formula, space group, functional, remark, ΔH_mix relative to Au4Ag2Cd3 (C2/m) and Au4Ag2Sn3 (C2/m) [meV per atom]
Au4Ag2Cd2Sn, C2/m, DFT (LDA), doubtful: it includes the strain energy of another functional's geometry, 7.282